Calculated properties

Within hybrid DFT (HSE06), Ti_Mo (site 2 of 3) in NbVMo6 (No. 123) (1 in 24) is found to have a density of states within about 0.4 eV of the Fermi level of 0.457 states/eV per atom.
TaMo3Si2Ge6 (No. 6) was studied in DFT (PBEsol), where its density of states within about 0.4 eV of the Fermi level equals 0.223 states/eV per atom.
Within GAM, Ge_Al (site 2 of 7) in Ni4Cu3Al7 (No. 38) (7.14% Ge) is found to have a density of states within about 0.4 eV of the Fermi level of 0.282 states/eV per atom.
Within DFT (PBEsol), Ta_Y (3-fold site) in Y5Ir2Ga (No. 69) (1 in 20) is found to have a density of states within about 0.4 eV of the Fermi level of 0.930 states/eV per atom.
Within DFT (r2SCAN), HfZrVS6 (No. 146) is found to have a density of states within about 0.4 eV of the Fermi level of 0.346 states/eV per atom, a spin polarisation near the Fermi level of 84.50 % and a largest spin moment on one atom of 1.179 μB.
MoWSi6C8 (No. 38) was studied in DFT (r2SCAN) (remark: doubtful: the cells may be in different spin or electronic states, so their differences needn't come from the stated change), where its density of states within about 0.4 eV of the Fermi level equals 0.501 states/eV per atom and its energy of mixing from MoSi3C4 and WSi3C4 in the Fmm2 structure equals 26.66 meV/atom.
Within AM05, Ti2RhPtCu2Al2 (No. 115) is found to have a density of states within about 0.4 eV of the Fermi level of 0.562 states/eV per atom.
Within HISS, the β-TiCu4(100) surface (8.9 Å film) is found to have a density of states within about 0.4 eV of the Fermi level of 0.352 states/eV per atom.